Computed values

compound, system, theory, remark, reaction threshold energy from thermochemistry at 0 K [eV]
gas-phase dissociative ionization e⁻ + AlMe3(CO) → AlMe3 + CO⁺ + 2 e⁻, -, PBE0-D3(BJ)//ωB97X-D3(BJ), not checked against measurements, 14.32
gas-phase ion-pair formation e⁻ + Sc(SiMe3)Cl2 → Sc(SiMe3)Cl⁺ (rearranged) + Cl⁻ + e⁻, -, r²SCAN-D4//ωB97X-D3(BJ), not checked against measurements, 7.40
the gas-phase ion-pair formation e⁻ + AlBr3(C2H4) → AlBr2(C2H4)⁺ + Br⁻ + e⁻, -, r²SCAN-D4//ωB97X-D3(BJ), not checked against measurements, 7.43
ionizing collision of an electron with a free TeCl₃ molecule producing TeCl₂ + Cl⁺ + 2e, -, CCSD(T)//ωB97X-D3(BJ), not checked against measurements, 14.40
electron-attachment-induced OH loss from gas-phase SiCl(OH) giving SiCl⁻, -, r²SCAN-D4//ωB97X-D3(BJ), not checked against measurements, 3.78
gas-phase dissociative electron attachment e⁻ + GaHMe2 → GaMe2⁻ + H, -, r²SCAN-D4//ωB97X-D3(BJ), not checked against measurements, 2.43
gas-phase ion-pair formation e⁻ + BCl(NMe2)2 → B(NMe2)2⁺ + Cl⁻ + e⁻, -, r²SCAN-D4//ωB97X-D3(BJ), not checked against measurements, 6.60
the gas-phase dissociative ionization e⁻ + SnHI → SnI + H⁺ + 2 e⁻, -, CCSD(T)//ωB97X-D3(BJ), not checked against measurements, 16.07
reaction HfH₂F₂(g) + e⁻ → HfH₂F⁺(g) + F(g) + 2e⁻, -, CCSD(T)//ωB97X-D3(BJ), not checked against measurements, 14.72
gas-phase dissociative ionization e⁻ + Ga(EtCp)Me2 → Ga(EtCp)Me + CH3⁺ + 2 e⁻, -, B2GP-PLYP-D3(BJ)//ωB97X-D3(BJ), not checked against measurements, 12.89
the gas-phase ion-pair formation e⁻ + Ge(OH)(dmamp) → Ge(dmamp)⁺ + OH⁻ + e⁻, dmamp: 1-dimethylamino-2-methyl-2-propoxo, B2GP-PLYP-D3(BJ)//ωB97X-D3(BJ), not checked against measurements, 7.79
reaction CoOI₂(g) + e⁻ → CoI₂⁺(g) + O(g) + 2e⁻, -, PBE0-D3(BJ)//ωB97X-D3(BJ), not checked against measurements; a ground state's spin is unsure; an electronic state is unsure, 11.13
reaction GeH₂(C₂H₄)(g) + e⁻ → GeH₂⁻(g) + C₂H₄⁺(g) + e⁻, -, B2GP-PLYP-D3(BJ)//ωB97X-D3(BJ), not checked against measurements, 10.03
gas-phase dissociative ionization e⁻ + AlHEt2 → AlHEt⁺ + C2H5 + 2 e⁻, -, r²SCAN-D4//ωB97X-D3(BJ), not checked against measurements, 9.60
gas-phase dissociative ionization e⁻ + SiHMe(OEt)2 → SiHMe(OEt) + OEt⁺ (rearranged) + 2 e⁻, -, CCSD(T)//ωB97X-D3(BJ), not checked against measurements, 11.50
"dissociative electron ionisation of isolated CH₂FCF₂ (products: CF₂, CH₂F⁺, 2 e⁻)", "parent molecule: 1,1,2-trifluoroethyl radical", ωB97M-V//ωB97X-D3(BJ), not checked against measurements, 11.29
the gas-phase dissociative electron attachment e⁻ + SF6 → SF5 + F⁻, -, B2GP-PLYP-D3(BJ)//ωB97X-D3(BJ), not checked against measurements, 0.89
electron-impact cracking of AlCl₃(C₂H₄) gas to AlCl₃⁺ + C₂H₄ + 2e⁻, -, ωB97M-V//ωB97X-D3(BJ), not checked against measurements, 11.96
gas-phase dissociative ionization e⁻ + Hf(OMe)4(AsH3) → Hf(OMe)3(AsH3) + OCH3⁺ (rearranged) + 2 e⁻, -, ωB97M-V//ωB97X-D3(BJ), not checked against measurements, 12.26
the gas-phase dissociative ionization e⁻ + BMe2(NCO) → BMe2 + NCO⁺ + 2 e⁻, -, r²SCAN-D4//ωB97X-D3(BJ), not checked against measurements, 17.36
the gas-phase dissociative ionization e⁻ + GeCl3(dmae) → GeCl2(dmae) + Cl⁺ + 2 e⁻, dmae: 2-dimethylaminoethoxo, ωB97M-V//ωB97X-D3(BJ), not checked against measurements, 16.56
gas-phase dissociative electron attachment e⁻ + Zn(allyl)2 → Zn(allyl) + allyl⁻, -, CCSD(T)//ωB97X-D3(BJ), not checked against measurements, 2.03
the gas-phase dissociative ionization e⁻ + Hf(NEt2)3 → Hf(NEt2)2 + NEt2⁺ (rearranged) + 2 e⁻, -, ωB97M-V//ωB97X-D3(BJ), not checked against measurements, 8.92
reaction POCl(g) + e⁻ → PO⁺(g) + Cl(g) + 2e⁻, -, CCSD(T)//ωB97X-D3(BJ), not checked against measurements, 12.05
gas-phase dissociative electron attachment e⁻ + ZrF4(PMe3) → ZrF4⁻ + PMe3, -, PBE0-D3(BJ)//ωB97X-D3(BJ), not checked against measurements, 0.33
ionizing collision of an electron with a free NH₃ molecule producing NH₂ + H⁺ + 2e, -, B2GP-PLYP-D3(BJ)//ωB97X-D3(BJ), this method's mean absolute error is over its lab check's limit, 18.03
the gas-phase dissociative ionization e⁻ + CH2SiMe3 → CH3Si(CH2)CH3⁺ + CH3 + 2 e⁻, parent molecule: trimethylsilylmethyl radical, ωB97M-V//ωB97X-D3(BJ), not checked against measurements, 9.94
"dissociative attachment of a free electron to TiH₂Cl₂ (gas phase, products TiH₂Cl⁻ and Cl)", -, PBE0-D3(BJ)//ωB97X-D3(BJ), not checked against measurements, 2.75
electron ionization of gaseous HfH with loss of a neutral hydrogen atom to leave Hf⁺ + 2e⁻, -, ωB97M-V//ωB97X-D3(BJ), "not checked against measurements; includes a large, rough spin-orbit shift; spin-contaminated; an atom's spin-orbit lowering may be too small", 9.21
the gas-phase ion-pair formation e⁻ + W(OH)3 → W(OH)2⁺ + OH⁻ + e⁻, -, PBE0-D3(BJ)//ωB97X-D3(BJ), not checked against measurements; a ground state's spin is unsure, 9.65
gas-phase dissociative electron attachment e⁻ + W(vinyl)F5 → WF5 + C2H3⁻, -, r²SCAN-D4//ωB97X-D3(BJ), not checked against measurements, 2.09
the gas-phase dissociative ionization e⁻ + NH2Br → NH2 + Br⁺ + 2 e⁻, -, CCSD(T)//ωB97X-D3(BJ), not checked against measurements, 13.78